Calculated properties

When the (101) surface of Ir3Ge in I4/mcm (6.6 Å film) is calculated with r²SCAN+SOC, the work function is 4.97 eV.
We ran DFT (r2SCAN) on the (110) surface of tetragonal CoPt2Ni in P4/mmm (t_film = 5.7 Å) and found that its work function is 5.14 eV.
When the (10-10) surface of HfZr2C3 in P-3m1 (14.2 Å film) is calculated with DFT-PBEsol, the work function is 3.62 eV.
When a (110)-oriented film of TiRh8 (t_film ≈ 11 Å, surface ∥ parent {100}_cubic, outermost Rh → Ru) is calculated with vdW-DF2, the work function is 4.78 eV.